According to ωB97X-D3(BJ), gaseous WO(OH)2Cl2 has a dipole moment of 2.54 D.
According to scalar-relativistic r2SCAN, a pair of neutral V and Mn atoms in vacuum (lowest electronic state found, positive if the Mn end is positive) has a dipole moment (0.2 Å apart) of 0.87 D, a dipole moment (0.25 Å apart) of -1.19 D, a dipole moment (0.3 Å apart) of -1.31 D, a dipole moment (0.35 Å apart) of -1.39 D, a dipole moment (0.4 Å apart) of 0.12 D and a dipole moment (0.45 Å apart) of 1.26 D.